DFT results

[binary-encounter-Bethe (BEB) theory on Hartree-Fock orbitals with an ωB97M-V threshold] gaseous InCl3(NHMe2), name: trichloro(dimethylamine)indium (remark: not checked against measurements): electron-impact ionization rate coefficient (Maxwellian electrons, kT = 2 eV) = 3.6e-16 m³/s, electron-impact ionization rate coefficient (Maxwellian electrons, kT = 3 eV) = 3.4e-15 m³/s, electron-impact ionization rate coefficient (Maxwellian electrons, kT = 5 eV) = 2.5e-14 m³/s, electron-impact ionization rate coefficient (Maxwellian electrons, kT = 10 eV) = 1.4e-13 m³/s
[binary-encounter-Bethe (BEB) theory on Hartree-Fock orbitals with an ωB97M-V threshold] gaseous AlCl(SH), name: chloro(sulfanyl)aluminium (remark: not checked against measurements): electron-impact ionization rate coefficient (Maxwellian electrons, kT = 2 eV) = 4.8e-16 m³/s, electron-impact ionization rate coefficient (Maxwellian electrons, kT = 3 eV) = 3.2e-15 m³/s, electron-impact ionization rate coefficient (Maxwellian electrons, kT = 5 eV) = 1.8e-14 m³/s, electron-impact ionization rate coefficient (Maxwellian electrons, kT = 10 eV) = 8.4e-14 m³/s
[binary-encounter-Bethe (BEB) theory on Hartree-Fock orbitals with an ωB97M-V threshold] gaseous BCl(OMe), name: chloro(methoxo)boron (remark: not checked against measurements): electron-impact ionization rate coefficient (Maxwellian electrons, kT = 2 eV) = 2.6e-16 m³/s, electron-impact ionization rate coefficient (Maxwellian electrons, kT = 3 eV) = 1.8e-15 m³/s, electron-impact ionization rate coefficient (Maxwellian electrons, kT = 5 eV) = 1.1e-14 m³/s, electron-impact ionization rate coefficient (Maxwellian electrons, kT = 10 eV) = 5.8e-14 m³/s
[binary-encounter-Bethe (BEB) theory on Hartree-Fock orbitals with an ωB97M-V threshold] gaseous Al(SH)2, name: bis(sulfanyl)aluminium (remark: not checked against measurements): electron-impact ionization rate coefficient (Maxwellian electrons, kT = 2 eV) = 6.8e-16 m³/s, electron-impact ionization rate coefficient (Maxwellian electrons, kT = 3 eV) = 4.4e-15 m³/s, electron-impact ionization rate coefficient (Maxwellian electrons, kT = 5 eV) = 2.3e-14 m³/s, electron-impact ionization rate coefficient (Maxwellian electrons, kT = 10 eV) = 1e-13 m³/s
[binary-encounter-Bethe (BEB) theory on Hartree-Fock orbitals with an ωB97M-V threshold] gaseous BiH2, name: bismuth dihydride (remark: not checked against measurements): electron-impact ionization rate coefficient (Maxwellian electrons, kT = 2 eV) = 5.5e-16 m³/s, electron-impact ionization rate coefficient (Maxwellian electrons, kT = 3 eV) = 3.3e-15 m³/s, electron-impact ionization rate coefficient (Maxwellian electrons, kT = 5 eV) = 1.6e-14 m³/s, electron-impact ionization rate coefficient (Maxwellian electrons, kT = 10 eV) = 6.2e-14 m³/s
[binary-encounter-Bethe (BEB) theory on Hartree-Fock orbitals with an ωB97M-V threshold] gaseous Ru(Me-amd)2(CO)2, name: dicarbonylbis(N,N'-dimethylacetamidinato)ruthenium (remark: not checked against measurements; Hartree-Fock's electronic state may differ from DFT's): electron-impact ionization rate coefficient (Maxwellian electrons, kT = 2 eV) = 1.7e-15 m³/s, electron-impact ionization rate coefficient (Maxwellian electrons, kT = 3 eV) = 9.7e-15 m³/s, electron-impact ionization rate coefficient (Maxwellian electrons, kT = 5 eV) = 5.2e-14 m³/s, electron-impact ionization rate coefficient (Maxwellian electrons, kT = 10 eV) = 2.6e-13 m³/s
[binary-encounter-Bethe (BEB) theory on Hartree-Fock orbitals with an ωB97M-V threshold] gaseous AlHEt, name: ethylhydridoaluminium (remark: not checked against measurements): electron-impact ionization rate coefficient (Maxwellian electrons, kT = 2 eV) = 8.1e-16 m³/s, electron-impact ionization rate coefficient (Maxwellian electrons, kT = 3 eV) = 4.2e-15 m³/s, electron-impact ionization rate coefficient (Maxwellian electrons, kT = 5 eV) = 2e-14 m³/s, electron-impact ionization rate coefficient (Maxwellian electrons, kT = 10 eV) = 8.3e-14 m³/s
[binary-encounter-Bethe (BEB) theory on Hartree-Fock orbitals with an ωB97M-V threshold] gaseous ScMe, name: methylscandium (remark: not checked against measurements; its ionization threshold is unsure; Hartree-Fock's electronic state may differ from DFT's; spin-contaminated): electron-impact ionization rate coefficient (Maxwellian electrons, kT = 2 eV) = 2e-15 m³/s, electron-impact ionization rate coefficient (Maxwellian electrons, kT = 3 eV) = 7.9e-15 m³/s, electron-impact ionization rate coefficient (Maxwellian electrons, kT = 5 eV) = 2.8e-14 m³/s, electron-impact ionization rate coefficient (Maxwellian electrons, kT = 10 eV) = 9e-14 m³/s
[binary-encounter-Bethe (BEB) theory on Hartree-Fock orbitals with an ωB97M-V threshold] gaseous GaF3(NHMe2), name: (dimethylamine)trifluorogallium (remark: not checked against measurements): electron-impact ionization rate coefficient (Maxwellian electrons, kT = 2 eV) = 4.5e-17 m³/s, electron-impact ionization rate coefficient (Maxwellian electrons, kT = 3 eV) = 6.5e-16 m³/s, electron-impact ionization rate coefficient (Maxwellian electrons, kT = 5 eV) = 6.9e-15 m³/s, electron-impact ionization rate coefficient (Maxwellian electrons, kT = 10 eV) = 5.3e-14 m³/s
[binary-encounter-Bethe (BEB) theory on Hartree-Fock orbitals with an ωB97M-V threshold] gaseous MgI(NH2), name: amidoiodomagnesium (remark: not checked against measurements): electron-impact ionization rate coefficient (Maxwellian electrons, kT = 2 eV) = 6.3e-16 m³/s, electron-impact ionization rate coefficient (Maxwellian electrons, kT = 3 eV) = 4.4e-15 m³/s, electron-impact ionization rate coefficient (Maxwellian electrons, kT = 5 eV) = 2.3e-14 m³/s, electron-impact ionization rate coefficient (Maxwellian electrons, kT = 10 eV) = 9.8e-14 m³/s
[binary-encounter-Bethe (BEB) theory on Hartree-Fock orbitals with an ωB97M-V threshold] gaseous GeH2(OMe2), name: (dimethyl ether)dihydridogermanium (remark: not checked against measurements): electron-impact ionization rate coefficient (Maxwellian electrons, kT = 2 eV) = 8e-16 m³/s, electron-impact ionization rate coefficient (Maxwellian electrons, kT = 3 eV) = 4.5e-15 m³/s, electron-impact ionization rate coefficient (Maxwellian electrons, kT = 5 eV) = 2.2e-14 m³/s, electron-impact ionization rate coefficient (Maxwellian electrons, kT = 10 eV) = 9.5e-14 m³/s
[binary-encounter-Bethe (BEB) theory on Hartree-Fock orbitals with an ωB97M-V threshold] gaseous NbO(OH)3, name: trihydroxooxoniobium (remark: not checked against measurements; Hartree-Fock's electronic state may differ from DFT's): electron-impact ionization rate coefficient (Maxwellian electrons, kT = 2 eV) = 1e-16 m³/s, electron-impact ionization rate coefficient (Maxwellian electrons, kT = 3 eV) = 1.1e-15 m³/s, electron-impact ionization rate coefficient (Maxwellian electrons, kT = 5 eV) = 9.3e-15 m³/s, electron-impact ionization rate coefficient (Maxwellian electrons, kT = 10 eV) = 5.8e-14 m³/s
[binary-encounter-Bethe (BEB) theory on Hartree-Fock orbitals with an ωB97M-V threshold] gaseous Co(SiH3)(CO)2, name: dicarbonyl(silyl)cobalt (remark: not checked against measurements; its ionization threshold is unsure; Hartree-Fock's electronic state may differ from DFT's; a ground state's spin is unsure): electron-impact ionization rate coefficient (Maxwellian electrons, kT = 2 eV) = 4.6e-16 m³/s, electron-impact ionization rate coefficient (Maxwellian electrons, kT = 3 eV) = 3.1e-15 m³/s, electron-impact ionization rate coefficient (Maxwellian electrons, kT = 5 eV) = 1.7e-14 m³/s, electron-impact ionization rate coefficient (Maxwellian electrons, kT = 10 eV) = 8.4e-14 m³/s
[binary-encounter-Bethe (BEB) theory on Hartree-Fock orbitals with an ωB97M-V threshold] gaseous BCpCl2, name: dichloro(cyclopentadienyl)borane (remark: not checked against measurements): electron-impact ionization rate coefficient (Maxwellian electrons, kT = 2 eV) = 4.7e-16 m³/s, electron-impact ionization rate coefficient (Maxwellian electrons, kT = 3 eV) = 3.6e-15 m³/s, electron-impact ionization rate coefficient (Maxwellian electrons, kT = 5 eV) = 2.3e-14 m³/s, electron-impact ionization rate coefficient (Maxwellian electrons, kT = 10 eV) = 1.2e-13 m³/s
[binary-encounter-Bethe (BEB) theory on Hartree-Fock orbitals with an ωB97M-V threshold] gaseous WClBr3, name: tribromochlorotungsten (remark: not checked against measurements; Hartree-Fock's electronic state may differ from DFT's): electron-impact ionization rate coefficient (Maxwellian electrons, kT = 2 eV) = 5.9e-16 m³/s, electron-impact ionization rate coefficient (Maxwellian electrons, kT = 3 eV) = 4.4e-15 m³/s, electron-impact ionization rate coefficient (Maxwellian electrons, kT = 5 eV) = 2.8e-14 m³/s, electron-impact ionization rate coefficient (Maxwellian electrons, kT = 10 eV) = 1.4e-13 m³/s
[binary-encounter-Bethe (BEB) theory on Hartree-Fock orbitals with an ωB97M-V threshold] gaseous LaH(OMe)2, name: hydridodimethoxolanthanum (remark: not checked against measurements; Hartree-Fock's electronic state may differ from DFT's): electron-impact ionization rate coefficient (Maxwellian electrons, kT = 2 eV) = 6.9e-16 m³/s, electron-impact ionization rate coefficient (Maxwellian electrons, kT = 3 eV) = 4.4e-15 m³/s, electron-impact ionization rate coefficient (Maxwellian electrons, kT = 5 eV) = 2.3e-14 m³/s, electron-impact ionization rate coefficient (Maxwellian electrons, kT = 10 eV) = 1.1e-13 m³/s
[binary-encounter-Bethe (BEB) theory on Hartree-Fock orbitals with an ωB97M-V threshold] gaseous BH2(SMe), name: (methanethiolato)borane (remark: not checked against measurements): electron-impact ionization rate coefficient (Maxwellian electrons, kT = 2 eV) = 2.1e-16 m³/s, electron-impact ionization rate coefficient (Maxwellian electrons, kT = 3 eV) = 1.8e-15 m³/s, electron-impact ionization rate coefficient (Maxwellian electrons, kT = 5 eV) = 1.2e-14 m³/s, electron-impact ionization rate coefficient (Maxwellian electrons, kT = 10 eV) = 6.4e-14 m³/s
[binary-encounter-Bethe (BEB) theory on Hartree-Fock orbitals with an ωB97M-V threshold] gaseous Ti(MeCp)Cl3, name: trichloro(methylcyclopentadienyl)titanium (remark: not checked against measurements; Hartree-Fock's electronic state may differ from DFT's): electron-impact ionization rate coefficient (Maxwellian electrons, kT = 2 eV) = 4.6e-16 m³/s, electron-impact ionization rate coefficient (Maxwellian electrons, kT = 3 eV) = 4.2e-15 m³/s, electron-impact ionization rate coefficient (Maxwellian electrons, kT = 5 eV) = 2.9e-14 m³/s, electron-impact ionization rate coefficient (Maxwellian electrons, kT = 10 eV) = 1.6e-13 m³/s
[binary-encounter-Bethe (BEB) theory on Hartree-Fock orbitals with an ωB97M-V threshold] gaseous MgI2, name: magnesium diiodide (remark: not checked against measurements): electron-impact ionization rate coefficient (Maxwellian electrons, kT = 2 eV) = 8.2e-16 m³/s, electron-impact ionization rate coefficient (Maxwellian electrons, kT = 3 eV) = 5.9e-15 m³/s, electron-impact ionization rate coefficient (Maxwellian electrons, kT = 5 eV) = 3.2e-14 m³/s, electron-impact ionization rate coefficient (Maxwellian electrons, kT = 10 eV) = 1.3e-13 m³/s
[binary-encounter-Bethe (BEB) theory on Hartree-Fock orbitals with an ωB97M-V threshold] gaseous MoCl3Br, name: bromotrichloromolybdenum (remark: not checked against measurements; Hartree-Fock's electronic state may differ from DFT's): electron-impact ionization rate coefficient (Maxwellian electrons, kT = 2 eV) = 3.6e-16 m³/s, electron-impact ionization rate coefficient (Maxwellian electrons, kT = 3 eV) = 3e-15 m³/s, electron-impact ionization rate coefficient (Maxwellian electrons, kT = 5 eV) = 2.1e-14 m³/s, electron-impact ionization rate coefficient (Maxwellian electrons, kT = 10 eV) = 1.1e-13 m³/s
[binary-encounter-Bethe (BEB) theory on Hartree-Fock orbitals with an ωB97M-V threshold] gaseous SnH3(tBu), name: (tert-butyl)trihydridotin (remark: not checked against measurements): electron-impact ionization rate coefficient (Maxwellian electrons, kT = 2 eV) = 3.9e-16 m³/s, electron-impact ionization rate coefficient (Maxwellian electrons, kT = 3 eV) = 3.2e-15 m³/s, electron-impact ionization rate coefficient (Maxwellian electrons, kT = 5 eV) = 2.1e-14 m³/s, electron-impact ionization rate coefficient (Maxwellian electrons, kT = 10 eV) = 1.1e-13 m³/s
[binary-encounter-Bethe (BEB) theory on Hartree-Fock orbitals with an ωB97M-V threshold] gaseous GaMe3(AsH3), name: (arsine)trimethylgallium (remark: not checked against measurements): electron-impact ionization rate coefficient (Maxwellian electrons, kT = 2 eV) = 5.6e-16 m³/s, electron-impact ionization rate coefficient (Maxwellian electrons, kT = 3 eV) = 4.2e-15 m³/s, electron-impact ionization rate coefficient (Maxwellian electrons, kT = 5 eV) = 2.6e-14 m³/s, electron-impact ionization rate coefficient (Maxwellian electrons, kT = 10 eV) = 1.3e-13 m³/s
[binary-encounter-Bethe (BEB) theory on Hartree-Fock orbitals with an ωB97M-V threshold] gaseous P(NMe2), name: (dimethylamido)phosphorus (remark: not checked against measurements): electron-impact ionization rate coefficient (Maxwellian electrons, kT = 2 eV) = 1.2e-15 m³/s, electron-impact ionization rate coefficient (Maxwellian electrons, kT = 3 eV) = 5.7e-15 m³/s, electron-impact ionization rate coefficient (Maxwellian electrons, kT = 5 eV) = 2.4e-14 m³/s, electron-impact ionization rate coefficient (Maxwellian electrons, kT = 10 eV) = 9.7e-14 m³/s
[binary-encounter-Bethe (BEB) theory on Hartree-Fock orbitals with an ωB97M-V threshold] gaseous W(OH)3, name: trihydroxotungsten (remark: not checked against measurements; Hartree-Fock's electronic state may differ from DFT's; a ground state's spin is unsure): electron-impact ionization rate coefficient (Maxwellian electrons, kT = 2 eV) = 4.9e-16 m³/s, electron-impact ionization rate coefficient (Maxwellian electrons, kT = 3 eV) = 2.9e-15 m³/s, electron-impact ionization rate coefficient (Maxwellian electrons, kT = 5 eV) = 1.5e-14 m³/s, electron-impact ionization rate coefficient (Maxwellian electrons, kT = 10 eV) = 7.1e-14 m³/s